Simulation summary

rVV10 gives Cl substituting for Te (site 4 of 4) in Sb4AsTe7 (No. 164) (14.3% Cl substitution) a DOS within ~0.4 eV of E_F of 0.404 states/eV per atom.
DFT (LDA) gives a neutral Zr vacancy in LaZrGe (P4/nmm) (24-atom cell, from the pure elements) (remark: doubtful: it includes the strain energy of another functional's geometry) an E_f of 2.00 eV.
PET-OMat-S (machine-learned potential) gives ordered Hf0.5Zr1.5Ni3 (No. 8) a formation enthalpy of -0.41 eV per atom.
TM predicts that TiNb2C3 (No. 12) has a DOS within ~0.4 eV of E_F of 0.337 states/eV per atom.
DFT (LDA) gives the Sc5AsSe5 (010) surface (No. 12) (8.1 Å thick film) (remark: doubtful: it includes the strain energy of another functional's geometry) a specific surface energy of 0.71 J/m^2.
DFT-r2SCAN gives Al substituting for Ge (site 1 of 2) in dinickel germanide (No. 189) (substitution level 1/9) a lattice parameter along the a axis of 6.553 angstrom, a cell length c of 2.807 angstrom, a ⟨d⟩ from the doped site to its 9 NNs of 2.400 angstrom and a ΔV/V (per-atom volumes) of -1.043 %.
HISS predicts that ThFr2I6 (No. 164) (remark: doubtful) has a m_h* (harmonic average over directions) of 1.151 m0.
optB88-vdW gives a neutral vacant Al site (next to 8 Al, 2 Mo and 2 Ta) in Al8CuMoTa (No. 8) (relative to the pure elements, supercell of 33 atoms) (remark: doubtful: it includes the strain energy of another functional's geometry) an E_f of 1.61 eV.
r²SCAN+rVV10 gives the TiNi (010) surface (No. 62) (6.1 Å thick film) a specific surface energy of 2.66 J/m^2.
TASK gives Cs substituting for Rb in HgNaRb2F6 (No. 87) (10% Cs substitution) (remark: doubtful: the average over energy may be far from the value at the Fermi level itself, and can even change the other way) a DOS within ~0.4 eV of E_F of 0.527 states/eV per atom.
BEEF-vdW predicts that the (110) surface of La2O (P4/mmm) (5.1 Å film) (remark: doubtful: it includes the strain energy of another functional's geometry) has a specific surface energy of 0.70 J/m^2.
DFT-PBEsol gives the Cd2MgSTe2 (11-20) surface (No. 156) (8.8 Å thick film) a specific surface energy of 0.27 J/m^2.
r²SCAN+D3(BJ)-ATM predicts that the YSeO3F (010) surface (No. 11) (3.5 Å thick film) has a specific surface energy of 0.66 J/m^2.
DFT-PBEsol gives Cu3AgHf2P4 (Cm) a DOS within ~0.4 eV of E_F of 0.159 states/eV per atom and an enthalpy of mixing ΔH_mix from the P-3m1 end members Cu2HfP2 and Ag2HfP2 of 31.26 meV atom⁻¹.
MS-PBEl gives Co substituting for Mo in MoTaN (No. 129) (substitution level 1/8) a DOS within ~0.4 eV of E_F of 0.326 states/eV per atom, a spin polarization near the Fermi level of 6.24 %, a total spin magnetic moment of the cell of 1.976 μB and a largest local spin magnetic moment μ_spin of 1.620 μB.
r²SCAN+D3(BJ)-ATM gives neutral Cu at an interstitial site in ordered HfS0.2Se1.8 (No. 156) (cell size N_atoms = 60) (remark: doubtful) a total spin magnetic moment of the cell of 0.331 μB and a largest local spin magnetic moment μ_spin of 0.041 μB.
r²SCAN+rVV10 predicts that a neutral native Te interstitial in Sn3Te4 (No. 166) (tin-rich, 28 atoms/cell) (remark: doubtful) has an E_f of 1.05 eV.
DFT-r2SCAN gives the (110) surface of Nb3Cr (Fm-3m) (6.7 Å film) a calculated energy gap of 0.00 eV.
vdW-DF2 predicts that Se substituting for Te (site 1 of 2) in GaY8Te4S3 (No. 166) (substitution level 1/8) has a DOS within ~0.4 eV of E_F of 0.407 states/eV per atom.
DFT-PBEsol predicts that Al substituting for In in GaInCu2Te4 (No. 121) (substitution level 1/4) has a calculated energy of the lowest unoccupied state relative to the highest occupied state of 0.000 eV.
MS1 gives V4Ti3TaSi4 (No. 107) (remark: doubtful: it includes the strain energy of another functional's geometry) an enthalpy of mixing ΔH_mix from the P4/nmm end members TaVSi and TiVSi of -15.40 meV atom⁻¹.
DFT-r2SCAN predicts that Au substituting for Zn in stannite Cu2ZnSiTe4 (I-42m) (1 in 4) has a lattice parameter along the a axis of 5.980 angstrom, a cell length c of 11.92 angstrom, a ⟨d⟩ from the doped site to its 4 NNs of 2.711 angstrom and a ΔV/V (per-atom volumes) of 0.222 %.
r²SCAN+SOC predicts that Hg substituting for In (next to 11 Ag and 1 In) in Ag13In3 (Amm2) (1 in 6) (remark: doubtful) has a DOS within ~0.4 eV of E_F of 0.252 states/eV per atom.
r²SCAN+D3(BJ) predicts that Te substituting for Se (site 1 of 2) in selenium disulfide (No. 1) (substitution level 1/12) (remark: doubtful: it includes the strain energy of another functional's geometry) has a ΔE_sub of -0.04 eV.
DFT-HSE06 gives W substituting for Ag in silver(III) oxide (No. 43) (substitution level 1/12) a calculated largest E_g near the Fermi energy of 1.194 eV and a calculated energy of the lowest unoccupied state relative to the highest occupied state of 0.000 eV.
DFT-PBEsol predicts that Ga2AlCu2Sc (No. 66) has a DOS within ~0.4 eV of E_F of 0.301 states/eV per atom, a VRH shear modulus G of 67.12 GPa, a VRH Young's modulus of 167.2 GPa, a highest phonon frequency at q = 0 for the cell used in the calculation of 429.4 cm-1, a Poisson's ratio (Voigt–Reuss–Hill average) of 0.245 and a longitudinal sound velocity v_l (polycrystalline) of 5.676 km/s.
DFT-r2SCAN gives a neutral Ag-on-Mo antisite in a sheet of Ag2MoBr6 (36-atom cell) an electron work function of 6.45 eV.
DFT-PBEsol gives Co3Fe (No. 139) a net magnetization of 1.82 μB per atom.
r²SCAN+rVV10 predicts that the Cu3NiSr2Si2 (11-20) surface (No. 156) (6.1 Å thick film) has an electron work function of 3.49 eV.
SevenNet-0 (machine-learned potential) gives a neutral vacant W site (next to 4 Ge and 6 Si) in Mo2W2GeSi7 (No. 99) (relative to the pure elements, supercell of 48 atoms) an E_f of 1.79 eV.
DFT-PBEsol predicts that NiSeS (No. 198) has a DOS within ~0.4 eV of E_F of 0.643 states/eV per atom.
DFT-PBEsol gives Zn substituting for In in Hf3Rh2In3 (P31m) (1 in 18) a DOS within ~0.4 eV of E_F of 0.474 states/eV per atom.